Calculated properties

In3Al3N5P in #156 (ε_biax = +0.8% in the (0001) plane) was studied in GGA-PBEsol, where its density of states within about 0.4 eV of the Fermi level equals 0.142 states/eV per atom and its mean in-plane stress, positive in tension equals 0.855 GPa.
In the lab, As (R-3m) shows a Young's modulus of 39 GPa. As in Pm-3m was studied in PET-MAD-S 1.6 (machine-learned potential), where its shear modulus (Hill average) equals 27.76 GPa, its Young's modulus (Hill average) equals 73.88 GPa, its elastic constant C11 equals 159.0 GPa, its elastic constant C12 equals 29.65 GPa, its elastic constant C44 equals 14.45 GPa and its Poisson's ratio (Hill average) equals 0.331.
Au3PdSn4 in #10 was studied in GGA-PBE, where its energy of formation equals -0.27 eV/atom.
CuPt-ordered InGaAs2 was studied in GGA-PBE (remark: doubtful: it includes the strain energy of another functional's geometry), where its energy relative to the P3m1 structure equals -11.36 meV/atom.
Hf2P3I3 in Pm (+1.6% biaxial strain in the (001) plane) was studied in LDA, where its density of states within about 0.2 eV of the Fermi level equals 0.177 states/eV per atom.
NiClI in #160 (at p = 4 GPa) was studied in r²SCAN, where its largest spin moment on one atom equals 1.459 μB.
A two-dimensional crystal of BiSbSe3 was studied in MS2 (remark: doubtful: it includes the strain energy of another functional's geometry), where its energy of formation equals -0.28 eV/atom.
Within GGA-PBE, LaYAl2O6 in #121 (uniaxial [100] strain of -1.6%) is found to have a calculated smallest direct gap of 3.568 eV.
Ti4CrC5 in #12 was studied in GGA-PBE, where its largest spin moment on one atom equals 1.060 μB.
Within GGA-PBE, LaAu in Cmcm (at 0.5 GPa) is found to have a calculated band gap of 0.00 eV.
YBa2NbO6 in #123 was studied in GGA-PBEsol, where its bulk modulus equals 139 GPa.
HgPbSSe in #156 was studied in TPSS (remark: doubtful: it includes the strain energy of another functional's geometry), where its energy of formation equals -0.23 eV/atom.
Within MACE-MPA-0 (machine-learned potential), Mg14InSb in #187 (remark: without LO-TO splitting) is found to have a top optical phonon of 218 cm-1.
Pb2NiWO6 in #225 (uniaxial ε_[001] = +2%, ε⊥ = 0) was studied in HSE, where its net moment equals 0.20 μB/atom.
AlMoGeN in #187 (at p = 1.5 GPa) was studied in LDA, where its volume equals 13.0 Å³/atom.
Within GFN1-xTB (tight binding), CoNi3Si4 in #6 is found to have a volume of 13.3 Å³/atom.